According to LAK, Ni2VAl (Fm-3m) (remark: not checked against measurements; the lattice has imaginary phonons at 295 K in one or more functionals) has a combined area of the spin-up and spin-down Fermi surfaces of 27.5 Å⁻², a v<sub>F</sub> (Fermi-surface average) of 2.95 ×10⁵ m/s and a density of states at the Fermi level of 0.711 states/(eV atom). At the r2SCAN + spin-orbit coupling level, D022 TaNi3 (I4/mmm) (remark: not checked against measurements) shows a combined area of the spin-up and spin-down Fermi surfaces of 22.8 Å⁻², a v<sub>F</sub> (Fermi-surface average) of 5.07 ×10⁵ m/s and a density of states at the Fermi level of 0.369 states/(eV atom). At the DFT (PBEsol) level, cubic Ag2 Cd1 Mg1 (Fm-3m) (remark: not checked against measurements) shows a combined area of the spin-up and spin-down Fermi surfaces of 33.3 Å⁻², a v<sub>F</sub> (Fermi-surface average) of 14.1 ×10⁵ m/s and a density of states at the Fermi level of 0.265 states/(eV atom). According to RPBE, hexagonal Li2 Pt1 (P6/mmm) (remark: not checked against measurements; the lattice has imaginary phonons at 295 K in one or more functionals) has a combined area of the spin-up and spin-down Fermi surfaces of 22.1 Å⁻², a v<sub>F</sub> (Fermi-surface average) of 9.03 ×10⁵ m/s and a density of states at the Fermi level of 0.239 states/(eV atom). At the RPBE level, cubic Ag1 Li2 Sn1 (F-43m) (remark: not checked against measurements) shows a combined area of the spin-up and spin-down Fermi surfaces of 24.2 Å⁻², a v<sub>F</sub> (Fermi-surface average) of 10.1 ×10⁵ m/s and a density of states at the Fermi level of 0.284 states/(eV atom). According to hybrid DFT (HSE06), L12 LuGa<sub>3</sub> (remark: not checked against measurements) has a combined area of the spin-up and spin-down Fermi surfaces of 33.5 Å⁻², a v<sub>F</sub> (Fermi-surface average) of 11.3 ×10⁵ m/s and a density of states at the Fermi level of 0.384 states/(eV atom). At the DFT (PBEsol) level, cubic Ga1 Li2 Rh1 (F-43m) (remark: not checked against measurements) shows a combined area of the spin-up and spin-down Fermi surfaces of 32.3 Å⁻², a v<sub>F</sub> (Fermi-surface average) of 8.32 ×10⁵ m/s and a density of states at the Fermi level of 0.320 states/(eV atom). At the LAK level, MgAlSi (Pnma) (remark: not checked against measurements) shows a combined area of the spin-up and spin-down Fermi surfaces of 20.1 Å⁻², a v<sub>F</sub> (Fermi-surface average) of 10.0 ×10⁵ m/s and a density of states at the Fermi level of 0.237 states/(eV atom). At the DFT (r2SCAN) level, C54 TiGe<sub>2</sub> (a < b < c) (remark: not checked against measurements) shows a combined area of the spin-up and spin-down Fermi surfaces of 21.5 Å⁻², a v<sub>F</sub> (Fermi-surface average) of 7.33 ×10⁵ m/s and a density of states at the Fermi level of 0.325 states/(eV atom). At the hybrid DFT (HSE06) level, half-Heusler MgNiSb (F-43m) (remark: not checked against measurements) shows a combined area of the spin-up and spin-down Fermi surfaces of 29.3 Å⁻², a v<sub>F</sub> (Fermi-surface average) of 9.27 ×10⁵ m/s and a density of states at the Fermi level of 0.377 states/(eV atom). At the TASK level, hexagonal Au2 Nb1 (P6/mmm) (remark: not checked against measurements; the lattice has imaginary phonons at 295 K in one or more functionals) shows a combined area of the spin-up and spin-down Fermi surfaces of 17.1 Å⁻², a v<sub>F</sub> (Fermi-surface average) of 8.21 ×10⁵ m/s and a density of states at the Fermi level of 0.254 states/(eV atom). According to RPBE, β-LiPb (Pm-3m) (remark: not checked against measurements; the lattice has imaginary phonons at 295 K in one or more functionals) has a combined area of the spin-up and spin-down Fermi surfaces of 34.2 Å⁻², a v<sub>F</sub> (Fermi-surface average) of 14.0 ×10⁵ m/s and a density of states at the Fermi level of 0.369 states/(eV atom). According to r2SCAN + spin-orbit coupling, filled Re3B-type V<sub>3</sub>PN (remark: not checked against measurements) has a combined area of the spin-up and spin-down Fermi surfaces of 26.4 Å⁻², a v<sub>F</sub> (Fermi-surface average) of 3.13 ×10⁵ m/s and a density of states at the Fermi level of 0.633 states/(eV atom). According to RPBE, hexagonal Au2 Ga2 In1 (P6<sub>3</sub>/mmc) (remark: not checked against measurements) has a combined area of the spin-up and spin-down Fermi surfaces of 25.3 Å⁻², a v<sub>F</sub> (Fermi-surface average) of 9.38 ×10⁵ m/s and a density of states at the Fermi level of 0.409 states/(eV atom). According to LAK, Cu3Sn (P63/mmc) (remark: not checked against measurements) has a combined area of the spin-up and spin-down Fermi surfaces of 31.1 Å⁻², a v<sub>F</sub> (Fermi-surface average) of 10.9 ×10⁵ m/s and a density of states at the Fermi level of 0.251 states/(eV atom). According to DFT (PBEsol), L10 TiGa (remark: not checked against measurements) has a combined area of the spin-up and spin-down Fermi surfaces of 32.4 Å⁻², a v<sub>F</sub> (Fermi-surface average) of 4.76 ×10⁵ m/s and a density of states at the Fermi level of 0.678 states/(eV atom).